Task: estimate the HSE06 result for AlC4Mo6Ru in P-6m2, No. 187.
Answer: calculated E_gap 0.00 eV

Task: estimate the GW (G0W0@PBEsol) result for alpha-beryllium sulfate.
Answer: calculated E_gap 10.30 eV

Q: What does B3PW91 give for ZnCdSn2O6 in R3?
A: The calculated E_gap is 2.93 eV.

Task: estimate the PBE0-1/3 result for Al7As3P2Sb2 in R3m, No. 160 (under biaxial strain of +3% in the (10-10) plane).
Answer: calculated E_gap 1.76 eV

Task: estimate the SCAN result for InAl3P3As in Pmm2 (on the lattice of GaAl3P3As).
Answer: calculated E_gap 1.59 eV

Task: estimate the HSE12s result for Cl in P21/c (at 3 GPa).
Answer: calculated E_gap 3.74 eV

Q: What does HSE06 give for BiNaSe2 in R3m, No. 160?
A: The calculated E_gap is 1.44 eV.

Task: estimate the RS-DDH result for MgCd2SeSTe in Cm (+3% biaxial strain in the (001) plane, other dimensions held).
Answer: calculated E_gap 2.02 eV

Q: What does HSE12s give for IrAgCu3 in Cm (+2.4% biaxial strain in the (001) plane)?
A: The calculated E_gap is 0.00 eV.

Task: estimate the HSE06 result for Be2Ge2P3Sb in C2, No. 5 (keeping the Be2Ge2P3As lattice).
Answer: calculated E_gap 0.90 eV

Q: What does MN12-SX give for Al2FeMn in P4/mmm, No. 123?
A: The calculated E_gap is 0.00 eV.

Task: estimate the HSE06+D3(BJ) result for alpha-SnO in P4/nmm (-2% uniaxial strain along [110]).
Answer: calculated E_gap 0.00 eV
Measurements on unstrained SnO (P4/nmm) find a band gap of 0.7 eV.

Task: estimate the r²SCAN+rVV10 result for Hg3Ni2Zr in P6/mmm, No. 191.
Answer: calculated E_gap 0.00 eV

Task: estimate the HSE06 result for MoN4Nb2Ti in Pmm2, No. 25.
Answer: calculated E_gap 0.00 eV

Task: estimate the HSE06 result for Ge3S2Se in P4/mmm, No. 123.
Answer: calculated E_gap 0.00 eV

Task: estimate the PBEsol+DMFT result for CN2V3 in Amm2, No. 38 (keeping the Ta3CN2 lattice).
Answer: calculated E_gap 0.00 eV